Relaxed structures from a DFT study of interstitial O near the interface of SiO2 on the polar faces of 4H-SiC

They can include metastable forms and reference structures, such as a clean host or a free molecule. Learned potentials proposed many of the starting structures, and made any amorphous part.

A periodic cell (C91H8O64Si120, charge -1, net moment 1 μB), relaxed in r2SCAN:
283
Lattice="11.0972 0 0 -0.4268 11.089 0 -0.8096 0.6209 25.9901" pbc="T T T"
C 4.06 4.628 0.494
C 4.929 1.628 0.634
C 3.17 7.62 0.618
C 7.959 1.034 0.722
C 1.884 2.375 0.747
C 0.971 5.295 0.718
C 6.156 6.856 0.69
C 8.273 9.02 0.69
C 2.316 10.553 0.747
C 10.849 0.102 0.753
C 10.012 3.044 0.773
C 7.032 3.882 0.765
C 9.181 6.059 0.806
C 0.181 8.281 0.791
C 5.303 9.809 0.77
Si 3.623 2.891 1.225
Si 2.753 5.847 1.162
Si 6.594 2.167 1.336
Si 5.737 5.122 1.285
Si 7.852 7.314 1.343
Si 4.877 8.079 1.324
Si 1.893 8.811 1.335
Si 7.032 10.314 1.261
Si 1.458 0.654 1.37
Si 0.604 3.572 1.374
Si 8.736 4.31 1.381
Si -0.227 6.578 1.426
Si 9.981 9.491 1.368
Si 4.032 11.035 1.352
Si 9.631 1.357 1.484
C 3.619 2.89 3.149
C 2.75 5.836 3.113
C 1.467 0.661 3.247
C 6.593 2.143 3.221
C 0.618 3.601 3.249
C 5.728 5.104 3.182
C 7.875 7.312 3.222
C 4.877 8.065 3.204
C 1.904 8.798 3.22
C 9.998 9.513 3.246
C 7.033 10.305 3.179
C 4.034 11.028 3.228
C 9.601 1.38 3.316
C 8.735 4.348 3.25
C -0.222 6.564 3.276
Si 3.184 1.17 3.849
Si 5.309 3.379 3.833
Si 2.34 4.118 3.812
Si 7.438 5.587 3.846
Si 4.448 6.334 3.815
Si 1.496 7.064 3.844
Si 6.591 8.564 3.83
Si 6.17 0.421 3.853
Si 0.209 1.887 3.912
Si 8.298 2.624 3.881
Si 10.445 4.836 3.883
Si 9.581 7.797 3.881
Si 3.606 9.299 3.858
Si 0.617 10.019 3.873
Si 8.725 10.743 3.891
C 6.17 0.409 5.742
C 3.184 1.164 5.748
C 5.313 3.372 5.73
C 2.343 4.117 5.72
C 7.443 5.589 5.733
C 4.454 6.336 5.715
C 1.494 7.066 5.735
C 6.59 8.558 5.725
C 3.607 9.296 5.748
C 0.2 1.889 5.782
C 8.297 2.624 5.757
C 10.444 4.842 5.757
C 9.585 7.8 5.759
C 0.62 10.022 5.763
C 8.723 10.747 5.768
Si 1.481 0.661 6.4
Si 9.578 1.388 6.383
Si 6.587 2.13 6.373
Si 3.613 2.885 6.38
Si 0.64 3.62 6.376
Si 8.73 4.355 6.366
Si 5.729 5.104 6.353
Si 2.763 5.836 6.376
Si -0.216 6.572 6.368
Si 7.865 7.321 6.359
Si 4.885 8.06 6.37
Si 1.907 8.791 6.385
Si 10.009 9.524 6.398
Si 7.014 10.269 6.394
Si 4.037 11.018 6.388
C 9.576 1.385 8.25
C 6.584 2.121 8.249
C 0.645 3.62 8.249
C 8.736 4.355 8.236
C 5.727 5.106 8.228
C -0.211 6.578 8.238
C 7.864 7.329 8.227
C 1.48 0.664 8.283
C 3.614 2.88 8.273
C 2.76 5.833 8.266
C 4.887 8.056 8.259
C 1.907 8.792 8.266
C 10.009 9.53 8.277
C 7.013 10.272 8.28
C 4.036 11.014 8.279
Si 10.039 3.101 8.85
Si 6.997 3.857 8.826
Si 9.162 6.114 8.829
Si 7.875 0.907 8.918
Si 4.884 1.647 8.936
Si 1.912 2.394 8.924
Si 4.036 4.602 8.915
Si 1.053 5.339 8.906
Si 6.17 6.823 8.888
Si 3.184 7.559 8.914
Si 0.201 8.298 8.904
Si 8.294 9.04 8.914
Si 5.309 9.776 8.932
Si 2.332 10.515 8.919
Si -0.664 11.261 8.909
C 10.05 3.09 10.708
C 6.995 3.852 10.667
C 9.16 6.125 10.673
C 7.879 0.909 10.824
C 1.912 2.403 10.827
C 4.042 4.602 10.817
C 1.05 5.333 10.805
C 6.175 6.817 10.772
C 3.183 7.555 10.803
C 0.198 8.295 10.786
C 8.29 9.042 10.804
C 5.305 9.77 10.831
C 2.327 10.518 10.799
C -0.668 11.272 10.794
C 4.886 1.648 10.853
Si 8.736 4.358 11.103
Si 1.474 0.666 11.415
Si 6.614 2.16 11.429
Si 5.779 5.086 11.393
Si -0.254 6.56 11.393
Si 7.874 7.302 11.431
Si 1.905 8.792 11.449
Si 10.012 9.539 11.401
Si 9.584 1.419 11.459
Si 3.61 2.894 11.502
Si 0.605 3.616 11.456
Si 2.76 5.835 11.451
Si 4.893 8.026 11.461
Si 7.009 10.269 11.475
Si 4.022 10.997 11.486
C 8.762 4.366 12.826
C 1.469 0.672 13.269
C 6.692 2.385 13.291
C 5.824 5.067 13.274
C 2.768 5.83 13.348
C -0.271 6.534 13.276
C 7.89 7.283 13.33
C 4.898 7.949 13.326
C 1.899 8.785 13.315
C 10.017 9.561 13.258
C 9.583 1.45 13.438
C 0.565 3.618 13.406
C 7.034 10.266 13.352
C 3.96 10.988 13.357
C 3.584 2.911 13.469
Si 10.216 4.814 13.846
Si 7.648 5.456 13.808
Si 9.609 7.81 13.841
Si 8.395 2.907 13.89
Si 4.531 6.265 13.899
Si 1.428 7.071 13.901
Si 0.631 10.022 13.889
Si 8.724 10.768 13.938
Si 3.158 1.135 13.953
Si 0.225 1.868 13.995
Si 5.342 3.408 13.987
Si 2.243 4.182 14.04
Si 6.552 8.539 14.136
Si 3.664 9.168 14.168
Si 5.568 11 14.259
O 5.203 9.598 15.074
C 8.75 4.418 15.151
H 1.238 7.023 15.344
O 6.125 0.954 15.5
O 9.73 7.96 15.473
O 0.629 10.227 15.538
O 2.966 1 15.595
O 5.505 3.651 15.613
O 4.735 6.159 15.551
O 8.762 10.505 15.571
O 0.442 1.678 15.663
O 2 4.449 15.667
O 7.204 8.382 15.694
O 2.995 8.762 15.664
Si 8.648 8.974 16.143
Si 1.53 0.541 16.219
H 8.736 4.456 16.238
Si 5.153 4.931 16.531
Si 6.214 0.943 17.111
H 10.407 1.81 17.086
Si 2.369 5.081 17.118
O 2.385 6.686 17.226
Si 2.974 8.198 17.162
O 7.451 1.931 17.401
O 3.863 4.547 17.439
O 6.244 5.304 17.667
O 4.486 8.253 17.744
O 8.957 9.001 17.713
O 6.027 10.525 17.686
O 4.879 1.597 17.773
O 1.239 11.492 17.825
O 10.038 1.612 17.96
O 2.008 9.047 18.16
O 1.448 4.497 18.319
Si 8.644 2.237 18.431
Si 5.577 9.175 18.481
O 8.766 3.854 18.598
O 8.967 6.565 18.766
Si 8.42 8.088 18.922
O 6.809 8.199 18.874
Si 1.467 10.336 18.963
Si 4.534 2.297 19.194
Si 5.853 5.124 19.266
O 2.952 2.592 19.353
O 5.414 3.592 19.519
Si 8.695 5.166 19.541
Si 1.831 3.694 19.678
H 4.828 6.065 19.708
O 0.057 10.103 19.713
O 8.209 1.493 19.806
O 4.933 9.672 19.873
O 7.201 5.321 20.148
O 2.535 10.688 20.16
O 4.976 1.229 20.318
O 0.467 3.027 20.252
O 8.979 8.711 20.3
Si 4.094 10.805 20.628
O 9.773 4.956 20.726
O 2.393 4.679 20.874
Si 10.071 9.763 20.856
Si 8.671 1.225 21.32
Si -0.555 3.669 21.347
O 9.281 11.069 21.397
O 9.469 2.561 21.789
O 1.047 6.737 21.76
O -0.262 9.049 22.097
O 7.342 0.968 22.227
Si 1.641 5.284 22.181
O 4.551 10.65 22.182
O 0.398 4.268 22.538
Si 0.178 7.662 22.764
Si 5.616 11.519 23.055
O 9.956 6.81 23.205
O 2.542 5.539 23.502
O 5.193 1.548 23.824
O 8.835 4.458 24.092
O 1.129 7.933 24.055
O 4.095 3.696 24.208
O 9.774 2.027 24.319
O 5.087 5.982 24.305
O 3.933 8.171 24.26
O 6.675 8.241 24.269
O 2.399 10.118 24.328
O 8.704 10.371 24.326
O 6.156 10.647 24.293
O -0.003 11.22 24.326
O 2.603 1.586 24.361
Si 9.59 5.876 24.466
Si 3.68 5.176 24.6
Si 4.06 2.201 24.742
Si 5.321 7.507 24.814
Si 2.442 8.561 24.762
Si 7.311 9.667 24.828
Si 1.497 11.313 24.897
Si 9.633 11.617 24.882
Si 8.799 3.118 25.038
O 7.443 2.138 25.311
O -0.093 5.664 25.276
O 8.543 6.757 25.347
H 0.992 3.007 25.642
H 6.255 4.492 25.661
H -0.648 8.855 25.686
H 4.461 10.442 25.668

A periodic cell (C91H8O64Si120, charge -1, net moment 1 μB), relaxed in r2SCAN:
283
Lattice="11.0972 0 0 -0.4268 11.089 0 -0.8096 0.6209 25.9901" pbc="T T T"
C 4.058 4.652 0.486
C 4.929 1.651 0.634
C 3.168 7.646 0.615
C 7.959 1.062 0.728
C 1.886 2.401 0.747
C 0.972 5.318 0.719
C 6.158 6.88 0.687
C 8.276 9.044 0.695
C 2.314 10.581 0.748
C 10.849 0.126 0.756
C 10.01 3.072 0.773
C 7.03 3.909 0.764
C 9.182 6.084 0.801
C 0.182 8.307 0.791
C 5.3 9.834 0.775
Si 3.627 2.916 1.224
Si 2.757 5.872 1.161
Si 6.589 2.196 1.339
Si 5.732 5.146 1.285
Si 7.852 7.339 1.344
Si 4.876 8.102 1.326
Si 1.893 8.838 1.332
Si 7.031 10.339 1.266
Si 1.455 0.682 1.374
Si 0.603 3.592 1.376
Si 8.734 4.335 1.376
Si -0.228 6.604 1.425
Si 9.981 9.516 1.373
Si 4.03 11.062 1.353
Si 9.636 1.383 1.487
C 2.75 5.859 3.113
C 6.589 2.168 3.223
C 3.615 2.915 3.154
C 8.733 4.372 3.249
C 5.725 5.129 3.184
C 7.873 7.335 3.225
C 4.875 8.091 3.206
C 1.903 8.821 3.22
C 7.032 10.326 3.182
C 4.033 11.055 3.231
C 1.468 0.683 3.252
C 9.598 1.406 3.321
C 0.615 3.626 3.251
C -0.225 6.591 3.276
C 9.997 9.54 3.253
Si 3.181 1.194 3.848
Si 5.306 3.403 3.826
Si 2.335 4.142 3.811
Si 7.434 5.61 3.843
Si 4.445 6.359 3.808
Si 1.495 7.085 3.84
Si 6.587 8.588 3.824
Si 6.171 0.444 3.851
Si 0.208 1.911 3.904
Si 8.294 2.645 3.879
Si 10.444 4.86 3.878
Si 9.579 7.821 3.877
Si 3.605 9.324 3.856
Si 0.618 10.042 3.871
Si 8.72 10.77 3.888
C 6.165 0.429 5.747
C 5.309 3.392 5.732
C 2.34 4.136 5.724
C 7.439 5.609 5.735
C 4.449 6.355 5.716
C 1.489 7.086 5.736
C 6.585 8.576 5.727
C 3.182 1.183 5.754
C 0.198 1.908 5.784
C 8.294 2.644 5.76
C 10.439 4.862 5.758
C 9.58 7.819 5.761
C 3.603 9.315 5.751
C 0.618 10.04 5.768
C 8.719 10.766 5.771
Si 5.726 5.125 6.347
Si 1.48 0.681 6.397
Si 9.575 1.408 6.377
Si 6.584 2.151 6.367
Si 3.609 2.906 6.375
Si 0.637 3.641 6.37
Si 8.725 4.375 6.359
Si 2.757 5.857 6.37
Si -0.219 6.591 6.361
Si 7.86 7.341 6.353
Si 4.88 8.079 6.362
Si 1.905 8.811 6.382
Si 10.007 9.545 6.39
Si 7.01 10.291 6.388
Si 4.033 11.037 6.385
C 8.731 4.379 8.238
C 5.726 5.135 8.232
C -0.214 6.603 8.24
C 7.86 7.355 8.232
C 1.481 0.688 8.291
C 9.577 1.411 8.252
C 6.582 2.149 8.253
C 3.613 2.909 8.278
C 0.642 3.647 8.251
C 2.756 5.862 8.271
C 4.883 8.084 8.262
C 1.906 8.816 8.277
C 10.01 9.557 8.277
C 7.011 10.298 8.285
C 4.033 11.041 8.29
Si 10.037 3.128 8.844
Si 6.994 3.884 8.824
Si 9.159 6.137 8.818
Si 7.874 0.938 8.906
Si 4.883 1.677 8.931
Si 1.91 2.422 8.916
Si 4.034 4.636 8.905
Si 1.05 5.366 8.901
Si 6.162 6.854 8.883
Si 3.186 7.585 8.911
Si 0.196 8.324 8.897
Si 8.296 9.069 8.9
Si 5.306 9.801 8.924
Si 2.33 10.54 8.92
Si -0.663 11.287 8.905
C 10.048 3.121 10.707
C 6.992 3.886 10.674
C 9.155 6.15 10.666
C 7.88 0.947 10.819
C 1.913 2.436 10.824
C 4.04 4.649 10.811
C 1.046 5.365 10.815
C 6.165 6.858 10.784
C 3.188 7.586 10.822
C 0.194 8.32 10.788
C 8.299 9.077 10.799
C 5.305 9.799 10.841
C 2.329 10.538 10.822
C -0.661 11.3 10.799
C 4.887 1.69 10.861
Si 8.735 4.388 11.099
Si 1.479 0.703 11.413
Si 9.591 1.451 11.449
Si 6.619 2.208 11.43
Si 5.776 5.119 11.384
Si -0.269 6.586 11.385
Si 7.88 7.331 11.389
Si 1.895 8.804 11.432
Si 10.02 9.57 11.401
Si 7.019 10.304 11.443
Si 3.605 2.948 11.481
Si 0.599 3.641 11.454
Si 2.755 5.866 11.453
Si 4.889 8.068 11.477
Si 4.028 11.038 11.472
C 8.749 4.382 12.824
C 1.499 0.706 13.274
C 6.681 2.266 13.348
C 5.832 5.091 13.269
C -0.321 6.543 13.28
C 7.889 7.311 13.288
C 1.835 8.74 13.311
C 10.036 9.591 13.279
C 7.015 10.308 13.335
C 9.584 1.476 13.431
C 3.58 3.037 13.43
C 0.558 3.642 13.411
C 2.757 5.881 13.366
C 4.908 7.991 13.427
C 4.104 11.312 13.367
Si 7.643 5.474 13.805
Si 9.588 7.844 13.841
Si 6.269 0.571 13.944
Si 8.379 2.928 13.878
Si 5.368 3.437 13.941
Si 10.195 4.82 13.853
Si 4.551 6.244 13.938
Si 1.35 7.032 13.913
Si 0.656 10.065 13.9
Si 8.736 10.798 13.936
Si 3.15 1.325 13.951
Si 0.22 1.887 13.999
Si 2.233 4.229 14.034
Si 6.636 8.553 13.98
Si 3.442 8.83 14.213
O 3.841 10.355 14.434
C 8.727 4.439 15.152
H 1.169 7.021 15.365
O 9.535 7.961 15.478
O 0.773 10.24 15.542
O 6.181 0.563 15.557
O 2.933 1.232 15.586
O 5.529 3.574 15.585
O 4.731 6.066 15.579
O 6.979 8.584 15.614
O 8.744 10.533 15.572
O 0.393 1.644 15.668
O 1.988 4.433 15.666
O 3.147 8.381 15.737
Si 8.486 9.021 16.131
Si 1.571 0.595 16.219
H 8.709 4.472 16.238
Si 5.154 4.823 16.538
Si 6.211 0.739 17.14
H 10.383 1.693 17.091
Si 2.355 4.937 17.162
Si 2.964 8.006 17.288
O 7.447 1.741 17.398
O 3.863 4.416 17.432
O 2.312 6.533 17.386
O 4.874 1.46 17.733
O 6.24 5.217 17.668
O 8.765 8.965 17.699
O 5.953 10.343 17.806
O 1.302 11.48 17.816
O 4.454 8.066 17.905
O 10.032 1.505 17.975
O 1.998 9.001 18.123
O 1.448 4.271 18.321
Si 8.627 2.134 18.416
O 8.743 3.761 18.505
Si 5.54 9.004 18.636
O 8.973 6.48 18.715
Si 8.398 7.987 18.928
Si 1.482 10.301 18.945
O 6.783 8.031 18.989
Si 4.585 2.157 19.172
Si 5.891 4.989 19.273
O 3.022 2.481 19.419
O 5.498 3.437 19.465
Si 8.728 5.059 19.477
Si 1.863 3.551 19.721
O 0.055 10.081 19.662
O 8.187 1.457 19.816
H 4.844 5.884 19.758
O 4.906 9.481 20.032
O 7.251 5.202 20.129
O 2.549 10.614 20.148
O 5.063 1.069 20.257
O 0.523 2.861 20.316
O 9.035 8.62 20.261
O 9.842 4.829 20.621
Si 4.094 10.704 20.678
Si 10.086 9.714 20.821
O 2.386 4.612 20.865
Si 8.658 1.166 21.324
Si -0.527 3.571 21.346
O 9.253 10.994 21.353
O 1.049 6.693 21.737
O 9.473 2.491 21.794
O -0.22 9.024 22.053
O 7.327 0.917 22.224
Si 1.639 5.242 22.171
O 4.507 10.644 22.242
O 0.395 4.227 22.528
Si 0.203 7.64 22.747
Si 5.601 11.516 23.084
O 9.969 6.808 23.189
O 2.54 5.515 23.484
O 5.194 1.574 23.818
O 1.158 7.925 24.025
O 8.837 4.479 24.086
O 4.12 3.716 24.21
O 9.769 2.053 24.325
O 5.077 6.013 24.292
O 3.938 8.209 24.259
O 6.677 8.266 24.265
O 2.377 10.137 24.319
O 8.697 10.403 24.321
O 6.146 10.665 24.327
O -0.008 11.252 24.324
O 2.606 1.609 24.354
Si 9.592 5.895 24.467
Si 3.682 5.191 24.599
Si 4.063 2.223 24.748
Si 5.32 7.533 24.814
Si 2.443 8.584 24.761
Si 7.315 9.686 24.84
Si 1.492 11.34 24.9
Si 9.629 11.644 24.89
Si 8.793 3.145 25.043
O 7.437 2.168 25.312
O -0.09 5.688 25.274
O 8.551 6.789 25.34
H 0.993 3.034 25.642
H 6.253 4.516 25.66
H -0.65 8.882 25.686
H 4.455 10.467 25.674

A periodic cell (C91H8O64Si120, charge -1, net moment 1 μB), relaxed in r2SCAN:
283
Lattice="11.0972 0 0 -0.4268 11.089 0 -0.8096 0.6209 25.9901" pbc="T T T"
C 4.062 4.639 0.488
C 4.929 1.638 0.633
C 3.171 7.629 0.613
C 7.961 1.044 0.719
C 1.884 2.385 0.743
C 0.973 5.305 0.715
C 6.159 6.867 0.687
C 8.276 9.028 0.693
C 2.317 10.563 0.744
C 10.851 0.11 0.758
C 10.012 3.055 0.774
C 7.033 3.893 0.761
C 9.184 6.07 0.8
C 0.183 8.291 0.788
C 5.302 9.82 0.77
Si 3.623 2.902 1.22
Si 2.755 5.857 1.157
Si 6.595 2.178 1.332
Si 5.738 5.134 1.281
Si 7.854 7.324 1.342
Si 4.877 8.09 1.321
Si 1.895 8.821 1.33
Si 7.032 10.324 1.258
Si 1.459 0.664 1.368
Si 0.605 3.582 1.371
Si 8.737 4.322 1.377
Si -0.225 6.588 1.422
Si 9.983 9.499 1.37
Si 4.032 11.046 1.35
Si 9.632 1.366 1.482
C 3.618 2.904 3.144
C 2.749 5.849 3.108
C 1.467 0.673 3.244
C 6.593 2.156 3.216
C 0.617 3.614 3.245
C 8.734 4.362 3.246
C 5.727 5.117 3.177
C 7.875 7.323 3.22
C 4.877 8.077 3.201
C 1.903 8.81 3.215
C 9.999 9.524 3.247
C 7.033 10.316 3.175
C 4.033 11.041 3.225
C 9.6 1.391 3.313
C -0.223 6.577 3.273
Si 6.17 0.434 3.847
Si 3.183 1.184 3.843
Si 5.308 3.392 3.827
Si 2.338 4.133 3.807
Si 7.436 5.599 3.843
Si 4.447 6.346 3.811
Si 1.495 7.077 3.839
Si 6.59 8.576 3.826
Si 0.208 1.901 3.907
Si 8.298 2.638 3.875
Si 10.444 4.85 3.88
Si 9.58 7.808 3.88
Si 3.605 9.312 3.853
Si 0.617 10.031 3.869
Si 8.725 10.755 3.888
C 6.169 0.424 5.735
C 3.181 1.181 5.74
C 8.298 2.64 5.748
C 5.311 3.389 5.722
C 2.338 4.136 5.712
C 7.439 5.603 5.73
C 4.45 6.35 5.71
C 1.49 7.081 5.73
C 6.587 8.572 5.721
C 3.605 9.31 5.742
C 0.198 1.905 5.776
C 10.441 4.859 5.754
C 9.582 7.814 5.758
C 0.619 10.036 5.759
C 8.722 10.761 5.765
Si 5.726 5.119 6.35
Si 1.478 0.677 6.391
Si 9.576 1.403 6.377
Si 6.588 2.147 6.359
Si 3.607 2.905 6.367
Si 0.636 3.637 6.37
Si 8.726 4.369 6.362
Si 2.759 5.853 6.372
Si -0.218 6.587 6.367
Si 7.862 7.335 6.357
Si 4.881 8.073 6.363
Si 1.905 8.805 6.38
Si 10.009 9.538 6.395
Si 7.012 10.284 6.387
Si 4.035 11.033 6.378
C 9.572 1.401 8.243
C 6.586 2.141 8.229
C 0.639 3.639 8.243
C 8.73 4.37 8.231
C 5.723 5.123 8.225
C -0.214 6.596 8.239
C 7.859 7.343 8.227
C 1.472 0.682 8.272
C 3.604 2.906 8.253
C 2.754 5.856 8.265
C 4.882 8.071 8.252
C 1.905 8.806 8.262
C 10.01 9.543 8.275
C 7.011 10.287 8.272
C 4.032 11.033 8.267
Si 10.034 3.116 8.844
Si 6.991 3.871 8.827
Si 9.159 6.126 8.823
Si 7.868 0.926 8.911
Si 4.883 1.681 8.898
Si 1.906 2.413 8.912
Si 4.03 4.625 8.907
Si 1.049 5.356 8.906
Si 6.161 6.841 8.887
Si 3.183 7.579 8.917
Si 0.202 8.314 8.909
Si 8.293 9.056 8.907
Si 5.306 9.789 8.915
Si 2.322 10.533 8.9
Si -0.67 11.277 8.903
C 10.042 3.103 10.7
C 6.985 3.862 10.667
C 9.161 6.134 10.666
C 7.867 0.926 10.812
C 4.882 1.703 10.785
C 1.9 2.423 10.813
C 4.031 4.633 10.807
C 1.045 5.351 10.809
C 6.162 6.84 10.778
C 3.184 7.579 10.819
C 0.207 8.313 10.802
C 8.29 9.056 10.797
C 5.297 9.787 10.814
C 2.313 10.539 10.776
C -0.677 11.286 10.788
Si 8.726 4.367 11.099
Si 1.462 0.689 11.402
Si 5.771 5.098 11.388
Si -0.259 6.575 11.397
Si 7.877 7.309 11.396
Si 10.011 9.554 11.403
Si 4.016 11.053 11.38
Si 9.571 1.432 11.452
Si 6.597 2.173 11.453
Si 3.598 2.924 11.478
Si 0.593 3.63 11.453
Si 2.753 5.857 11.458
Si 4.888 8.057 11.483
Si 1.919 8.823 11.458
Si 7.002 10.288 11.461
C 8.736 4.346 12.82
C 4.021 11.356 13.162
C 1.442 0.698 13.256
C 6.614 2.164 13.338
C 5.816 5.059 13.267
C -0.284 6.544 13.284
C 7.901 7.269 13.289
C 10.02 9.569 13.268
C 6.993 10.259 13.339
C 9.56 1.455 13.426
C 3.557 2.983 13.434
C 0.547 3.631 13.405
C 2.759 5.868 13.362
C 4.924 7.964 13.399
C 1.935 8.833 13.353
Si 10.181 4.799 13.848
Si 7.63 5.437 13.796
Si 9.598 7.819 13.84
Si 3.115 1.231 13.913
Si 8.309 2.872 13.859
Si 5.363 3.377 13.935
Si 4.545 6.239 13.927
Si 1.412 7.083 13.932
Si 0.633 10.059 13.896
Si 8.696 10.778 13.928
Si 0.194 1.879 13.991
Si 2.226 4.212 14.031
Si 6.645 8.514 13.985
Si 5.623 11.395 14.088
Si 3.64 9.008 14.309
O 4.655 10.102 14.948
C 8.702 4.403 15.142
H 1.161 7.012 15.369
O 9.571 7.946 15.475
O 0.685 10.227 15.543
O 6.383 0.892 15.584
O 2.955 1.062 15.552
O 5.504 3.58 15.575
O 4.727 6.082 15.572
O 7.023 8.526 15.617
O 8.743 10.517 15.561
O 0.422 1.665 15.658
O 1.98 4.442 15.663
O 3.039 8.386 15.706
Si 8.514 9.005 16.124
Si 1.548 0.562 16.21
H 8.679 4.444 16.229
Si 5.147 4.83 16.523
H 10.367 1.758 17.057
Si 6.227 0.858 17.162
Si 2.355 4.965 17.152
Si 2.96 8.045 17.266
O 3.857 4.428 17.426
O 2.34 6.556 17.397
O 7.376 1.91 17.578
O 6.239 5.215 17.656
O 8.818 8.98 17.692
O 4.838 1.496 17.753
O 4.465 8.159 17.841
O 5.997 10.434 17.769
O 1.281 11.481 17.812
O 10.011 1.534 17.929
O 1.99 9.008 18.143
O 1.436 4.314 18.316
Si 8.662 2.201 18.471
O 8.84 3.82 18.592
Si 5.557 9.089 18.57
O 8.985 6.542 18.791
O 6.785 8.099 18.945
Si 8.399 8.052 18.937
Si 1.481 10.316 18.949
Si 4.547 2.205 19.183
Si 5.87 5.033 19.258
O 2.971 2.493 19.422
O 5.423 3.505 19.506
Si 8.727 5.123 19.542
Si 1.834 3.587 19.712
H 4.846 5.971 19.712
O 0.061 10.113 19.691
O 8.287 1.474 19.866
O 4.926 9.558 19.976
O 7.223 5.234 20.132
O 2.551 10.641 20.15
O 5.037 1.138 20.291
O 0.473 2.939 20.313
O 8.99 8.721 20.278
O 9.798 4.913 20.736
Si 4.101 10.747 20.658
Si -1.006 9.757 20.847
O 2.385 4.628 20.866
Si 8.704 1.2 21.38
Si -0.543 3.631 21.386
O 9.317 11.045 21.45
O 1.06 6.709 21.745
O 9.477 2.545 21.864
O -0.225 9.025 22.065
Si 1.654 5.258 22.174
O 4.532 10.647 22.223
O 7.355 0.935 22.255
O 0.415 4.252 22.562
Si 0.2 7.643 22.748
Si 5.615 11.514 23.076
O 9.969 6.807 23.195
O 2.562 5.537 23.486
O 5.203 1.559 23.831
O 1.147 7.922 24.039
O 8.838 4.467 24.093
O 4.107 3.703 24.211
O 9.789 2.039 24.342
O 5.096 5.991 24.303
O 3.94 8.181 24.258
O 6.684 8.249 24.267
O 2.394 10.122 24.324
O 8.702 10.385 24.33
O 6.148 10.649 24.322
O -0.002 11.225 24.327
O 2.608 1.591 24.357
Si 9.596 5.884 24.462
Si 3.69 5.183 24.595
Si 4.064 2.208 24.743
Si 5.327 7.517 24.811
Si 2.446 8.565 24.756
Si 7.315 9.673 24.835
Si 1.499 11.32 24.894
Si 9.637 11.624 24.89
Si 8.802 3.13 25.041
O 7.446 2.149 25.308
O -0.087 5.672 25.274
O 8.553 6.771 25.341
H 0.99 3.017 25.638
H 6.257 4.503 25.657
H -0.649 8.867 25.683
H 4.459 10.452 25.668
